Calculated properties

With LAK on r2SCAN geometries, we obtain for an H atom (of a hydroxyl; nearest O at 1.001 and 1.61 Å; its O has Ga at 1.98 Å (which has 5 O), Ga at 2.04 Å (5 O), In at 2.44 Å (5 O)) at interstitial H (charge -1; as a hydroxyl; nearest metals Ga at 2.4 Å, Ga at 2.5 Å, Ga at 2.5 Å, Ga at 2.8 Å and In at 2.9 Å) in amorphous In-Ga mixed oxide with a molar In-to-Ga ratio of 1:1 (remark: such values missed their lab check, which had only other elements; a learned potential made the glass; it may ionize in a larger cell; metals trap two of the electrons, and in HSE06 such forms are almost never as stable as charge +1; includes a lasting rearrangement of the glass) a NQCC C_Q for ²H of 0.183 MHz and an electric field gradient asymmetry parameter of 0.04.